First-principles data

Crystal & Symmetry & System & Method & Density of states within about 0.4 eV of the Fermi level [states/eV per atom] \\
\hline
RuZrTiN3 & P3m1 & sulfur-for-nitrogen substitution (S_{N}) (next to 3 Ru and 3 Ti), x_S = 16.7% & revPBE & 0.354 \\
ScCuSi & P31m & tantalum-for-scandium substitution (Ta_{Sc}), 1 out of 9 & PBE & 0.301 \\